Computed values

Formula & Space group & Case & Functional & Remark & ΔE_sub [eV] \\
\hline
NbK7As4 & Pmn21, #31 & Ca_K defect (3-fold site), substitution level 1/14 & r2SCAN+D3(BJ)-ATM & doubtful: it includes the strain energy of another functional's geometry & -0.1 \\
AuNb3 & P4/mmm, #123 & Ag_Au defect, substitution level 1/8 & r2SCAN & - & 1.0 \\
SnNi2Nb & Fm-3m, #225 & Ga_Sn defect, substitution level 1/8 & r2SCAN & - & -0.9 \\
ZnRh4Hf2Sc & R-3m, #166 & Al_Zn defect, substitution level 1/4 & PBEsol & - & -0.6 \\
Ga7InP8 & R3m, #160 & C_P defect (site 3 of 8), substitution level 1/24 & r2SCAN & - & 2.9 \\
SnIn2S & I-42d, #122 & Ge_Sn defect, substitution level 1/8 & HSE06 & doubtful: it includes the strain energy of another functional's geometry & -0.1 \\
AuBe12 & I4/mmm, #139 & Cd_Au defect, substitution level 1/4 & PBEsol & - & 1.4 \\
HfZr4N4 & I4/m & Bi substituting for Hf, 1 in 4 & PET-OMAD-S (machine-learned potential) & - & 4.8 \\
orthorhombic AlAgO2 & - & Ta_Ag defect, substitution level 1/8 & OFR2 & doubtful: it includes the strain energy of another functional's geometry & 0.5 \\
Sn2PbK2Se4 & C2/m, #12 & Ge_Sn defect, substitution level 1/12 & HSE06 & doubtful: it includes the strain energy of another functional's geometry & 0.3 \\
Mn8WNb3 & P3m1, #156 & Fe_Mn defect (site 2 of 4), substitution level 1/24 & PBEsol & doubtful: the cells may differ in a second way, such as a distortion that only some of them made, so their differences needn't come from the stated change & -0.1 \\
AlIn5P6 & C2, #5 & Te_P defect (site 3 of 3), substitution level 1/18 & HSE06 & doubtful: it includes the strain energy of another functional's geometry & 1.3 \\
Al3InB2As6 & P1, #1 & Ga_Al defect (site 2 of 3), substitution level 1/6 & HSE06 & doubtful: it includes the strain energy of another functional's geometry & 0.3 \\
Ni2PdSc3 & P4/mmm, #123 & Co_Ni defect, substitution level 1/8 & r2SCAN+rVV10 & - & 0.5 \\
2H-CuScO2 & P63/mmc, #194 & Ir_Cu defect, substitution level 1/8 & vdW-DF-cx & doubtful: it includes the strain energy of another functional's geometry & 3.0 \\
Zn4RhY & F-43m, #216 & Hf_Y defect, substitution level 1/4 & mBEEF & doubtful: it includes the strain energy of another functional's geometry & 1.1 \\
hexagonal GeSb4Te7 & - & Lu substituting for Sb (site 1 of 2), 1 in 12 & LDA & doubtful: it includes the strain energy of another functional's geometry & -2.5 \\
epsilon-InSe & P-6m2 & Rh substituting for In (site 2 of 2), 1 in 16 & HSE06+D3(BJ) & doubtful: it includes the strain energy of another functional's geometry & 2.5 \\
AlTa2C MAX phase & P63/mmc, #194 & Ag_Ta defect, substitution level 1/16 & r2SCAN+SOC & - & 3.3 \\
Al2PSb & I-42d, #122 & As_Sb defect, substitution level 1/16 & MACE-MPA-0 (machine-learned potential) & - & -0.7 \\
Sn2AuNiLa & Cmme, #67 & Sb_Sn defect (5-fold site), substitution level 1/12 & PET-MAD-S 1.6 (machine-learned potential) & - & -0.2 \\
Sn4Cu3Ag9 & Pm, #6 & Ge_Sn defect (site 4 of 4), substitution level 1/8 & PET-OMAD-S (machine-learned potential) & - & 0.4 \\
AuPt6Cr & P4/mmm, #123 & Ni_Au defect, substitution level 1/4 & SevenNet-0 (machine-learned potential) & - & -0.2 \\
ZnHf2Si & P-1, #2 & Pb_Si defect, substitution level 1/8 & PET-OMat-S (machine-learned potential) & - & 2.3 \\